a free pair of neutral bromine and osmium atoms (head-on approach along the lowest potential curve found, at the stated c.m. energy) was studied in scalar-relativistic r²SCAN (remark: not checked against measurements), where its distance of closest approach (at 300 eV) equals 0.926 Å, its distance of closest approach (at 1000 eV) equals 0.685 Å and its distance of closest approach (at 3000 eV) equals 0.507 Å. an isolated pair of neutral Ti and Sn atoms (lowest electronic state found, head-on collision, by centre-of-mass energy) was studied in scalar-relativistic CCSD(T) (remark: not checked against measurements), where its distance of closest approach (at 3 eV) equals 1.903 Å, its distance of closest approach (at 10 eV) equals 1.678 Å, its distance of closest approach (at 30 eV) equals 1.419 Å, its distance of closest approach (at 100 eV) equals 1.120 Å, its distance of closest approach (at 300 eV) equals 0.847 Å and its distance of closest approach (at 1000 eV) equals 0.607 Å. Within scalar-relativistic ωB97M-V, a free pair of neutral titanium and zirconium atoms (head-on approach along the lowest potential curve found, at the stated c.m. energy) (remark: not checked against measurements) is found to have a distance of closest approach (at 1 eV) of 1.722 Å, a distance of closest approach (at 3 eV) of 1.631 Å, a distance of closest approach (at 10 eV) of 1.472 Å, a distance of closest approach (at 30 eV) of 1.279 Å, a distance of closest approach (at 100 eV) of 1.033 Å and a distance of closest approach (at 300 eV) of 0.806 Å. a free pair of neutral selenium and indium atoms (head-on approach along the lowest potential curve found, at the stated c.m. energy) was studied in scalar-relativistic Hartree-Fock (remark: not checked against measurements), where its distance of closest approach (at 1000 eV) equals 0.660 Å and its distance of closest approach (at 3000 eV) equals 0.4682 Å. a free pair of neutral arsenic and zirconium atoms (head-on approach along the lowest potential curve found, at the stated c.m. energy) was studied in scalar-relativistic CCSD(T) (remark: not checked against measurements), where its distance of closest approach (at 1000 eV) equals 0.619 Å and its distance of closest approach (at 3000 eV) equals 0.440 Å. Within scalar-relativistic PBE0, a free pair of neutral calcium and germanium atoms (head-on approach along the lowest potential curve found, at the stated c.m. energy) (remark: not checked against measurements) is found to have a distance of closest approach (at 1 eV) of 2.079 Å, a distance of closest approach (at 3 eV) of 1.888 Å, a distance of closest approach (at 10 eV) of 1.581 Å, a distance of closest approach (at 30 eV) of 1.304 Å, a distance of closest approach (at 100 eV) of 1.014 Å and a distance of closest approach (at 300 eV) of 0.751 Å. Within scalar-relativistic r²SCAN, a free pair of neutral palladium and lead atoms (head-on approach along the lowest potential curve found, at the stated c.m. energy) (remark: not checked against measurements) is found to have a distance of closest approach (at 300 eV) of 1.013 Å, a distance of closest approach (at 1000 eV) of 0.759 Å and a distance of closest approach (at 3000 eV) of 0.557 Å. an isolated pair of neutral Mn and Tl atoms (lowest electronic state found, head-on collision, by centre-of-mass energy) was studied in scalar-relativistic Hartree-Fock (remark: not checked against measurements), where its distance of closest approach (at 300 eV) equals 0.893 Å, its distance of closest approach (at 1000 eV) equals 0.657 Å and its distance of closest approach (at 3000 eV) equals 0.4754 Å. a free pair of neutral magnesium and bromine atoms (head-on approach along the lowest potential curve found, at the stated c.m. energy) was studied in scalar-relativistic ωB97M-V (remark: not checked against measurements; the basis may hold a barely bound electron too tightly), where its distance of closest approach (at 300 eV) equals 0.698 Å. an isolated pair of neutral Sr and Ba atoms (lowest electronic state found, head-on collision, by centre-of-mass energy) was studied in scalar-relativistic CCSD(T) (remark: not checked against measurements; less sure, as one determinant describes the pair poorly), where its distance of closest approach (at 3 eV) equals 2.551 Å. Within scalar-relativistic MP2, a free pair of neutral zinc and iridium atoms (head-on approach along the lowest potential curve found, at the stated c.m. energy) (remark: not checked against measurements; lacks spin-orbit coupling, which matters here; less sure, as one determinant describes the pair poorly) is found to have a distance of closest approach (at 1 eV) of 1.909 Å, a distance of closest approach (at 3 eV) of 1.768 Å, a distance of closest approach (at 10 eV) of 1.591 Å and a distance of closest approach (at 30 eV) of 1.370 Å. Within scalar-relativistic PBE0, a free pair of neutral molybdenum and thallium atoms (head-on approach along the lowest potential curve found, at the stated c.m. energy) (remark: not checked against measurements; lacks spin-orbit coupling, which matters here) is found to have a distance of closest approach (at 1 eV) of 2.249 Å, a distance of closest approach (at 3 eV) of 2.082 Å, a distance of closest approach (at 10 eV) of 1.826 Å, a distance of closest approach (at 30 eV) of 1.557 Å and a distance of closest approach (at 100 eV) of 1.248 Å. Within scalar-relativistic PBE0, a free pair of neutral aluminum and antimony atoms (head-on approach along the lowest potential curve found, at the stated c.m. energy) (remark: not checked against measurements) is found to have a distance of closest approach (at 1000 eV) of 0.541 Å. Within scalar-relativistic Hartree-Fock, a free pair of neutral magnesium and tantalum atoms (head-on approach along the lowest potential curve found, at the stated c.m. energy) (remark: not checked against measurements; lacks spin-orbit coupling, which matters here) is found to have a distance of closest approach (at 1 eV) of 2.319 Å, a distance of closest approach (at 3 eV) of 2.037 Å, a distance of closest approach (at 10 eV) of 1.662 Å, a distance of closest approach (at 30 eV) of 1.332 Å and a distance of closest approach (at 100 eV) of 1.025 Å. a free pair of neutral helium and neon atoms (head-on approach along the lowest potential curve found, at the stated c.m. energy) was studied in scalar-relativistic CCSD(T) (remark: the same calculation in r2SCAN missed its lab check on noble gases' repulsion below 80 eV), where its distance of closest approach (at 1000 eV) equals 0.139 Å and its distance of closest approach (at 3000 eV) equals 0.0653 Å. a free pair of neutral cadmium and cesium atoms (head-on approach along the lowest potential curve found, at the stated c.m. energy) was studied in scalar-relativistic PBE0 (remark: not checked against measurements), where its distance of closest approach (at 1000 eV) equals 0.735 Å and its distance of closest approach (at 3000 eV) equals 0.529 Å. an isolated pair of neutral Cl and Sr atoms (lowest electronic state found, head-on collision, by centre-of-mass energy) was studied in scalar-relativistic ωB97M-V (remark: not checked against measurements), where its distance of closest approach (at 1 eV) equals 1.890 Å, its distance of closest approach (at 3 eV) equals 1.814 Å, its distance of closest approach (at 10 eV) equals 1.637 Å, its distance of closest approach (at 30 eV) equals 1.384 Å, its distance of closest approach (at 100 eV) equals 1.066 Å and its distance of closest approach (at 300 eV) equals 0.794 Å. a free pair of neutral magnesium and calcium atoms (head-on approach along the lowest potential curve found, at the stated c.m. energy) was studied in scalar-relativistic ωB97M-V (remark: not checked against measurements), where its distance of closest approach (at 1000 eV) equals 0.4178 Å and its distance of closest approach (at 3000 eV) equals 0.2556 Å. Within scalar-relativistic ωB97M-V, a free pair of neutral scandium and mercury atoms (head-on approach along the lowest potential curve found, at the stated c.m. energy) (remark: not checked against measurements) is found to have a distance of closest approach (at 1000 eV) of 0.642 Å and a distance of closest approach (at 3000 eV) of 0.4548 Å. Within scalar-relativistic PBE0, a free pair of neutral antimony and barium atoms (head-on approach along the lowest potential curve found, at the stated c.m. energy) (remark: not checked against measurements) is found to have a distance of closest approach (at 1000 eV) of 0.746 Å and a distance of closest approach (at 3000 eV) of 0.536 Å. Within scalar-relativistic ωB97M-V, a free pair of neutral neon and gallium atoms (head-on approach along the lowest potential curve found, at the stated c.m. energy) (remark: not checked against measurements) is found to have a distance of closest approach (at 1 eV) of 1.956 Å, a distance of closest approach (at 3 eV) of 1.644 Å, a distance of closest approach (at 10 eV) of 1.339 Å, a distance of closest approach (at 30 eV) of 1.100 Å, a distance of closest approach (at 100 eV) of 0.859 Å and a distance of closest approach (at 300 eV) of 0.634 Å. a free pair of neutral helium and oxygen atoms (head-on approach along the lowest potential curve found, at the stated c.m. energy) was studied in scalar-relativistic MP2 (remark: not checked against measurements), where its distance of closest approach (at 1000 eV) equals 0.1225 Å and its distance of closest approach (at 3000 eV) equals 0.0556 Å. Within scalar-relativistic LDA, a free pair of neutral boron and palladium atoms (head-on approach along the lowest potential curve found, at the stated c.m. energy) (remark: not checked against measurements) is found to have a distance of closest approach (at 1000 eV) of 0.3843 Å and a distance of closest approach (at 3000 eV) of 0.2447 Å. Within scalar-relativistic CCSD(T), a free pair of neutral magnesium and iron atoms (head-on approach along the lowest potential curve found, at the stated c.m. energy) (remark: not checked against measurements; less sure, as one determinant describes the pair poorly) is found to have a distance of closest approach (at 30 eV) of 1.147 Å.